DFT results

Q: What does r²SCAN on r²SCAN+rVV10 geometries give for a free-standing (100) film of 5 cation layers cut from rock salt (Fm-3m) ZnO (bare) (remark: not checked against measurements)?
A: The surface energy γ (mean of both faces) is 0.8 J m-2, the formation energy E_f with respect to bulk wurtzite (P63mc) is 390.6 meV per cation, the energy of the crystal that it was cut from relative to the bulk wurtzite (P63mc) phase is 203.3 meV per cation and the absolute vacuum-level difference between the two surfaces is 0.01 eV.